Simulation summary

Crystal	System	Method	Remark	Passivation reaction energy (negative if exothermic) exchanging atoms with Cl2 molecules (Fermi level at mid-gap of amorphous InGaZn4O7) [eV]	Passivation reaction energy (negative if exothermic) from HCl, releasing 1/2 H2 (Fermi level at mid-gap of amorphous InGaZn4O7) [eV]
oxygen vacancy with incorporated chlorine near the interface between amorphous HfO<sub>2</sub> and the amorphous InGaZn<sub>4</sub>O<sub>7</sub> beneath it	z = 0.6 Å into amorphous InGaZn<sub>4</sub>O<sub>7</sub>, with z = 0 at interface 1	HISS	one site in one model; a nearby site is lower; a lower state of another sort isn't counted; includes a wider rearrangement of the stack; a lower structure may be missing; not checked against measurements	-0.41	0.61